DFT results

[GW (G0W0 from r²SCAN)] Sr₂In₂O₅ (space group I4̄2m, #121): computed lowest direct band-gap energy E_dir = 3.191 eV
[GGA-PBEsol] YZrInGa (space group P4mm): min. optical phonon freq. at Γ (imag. as negative) = 97.70 cm⁻¹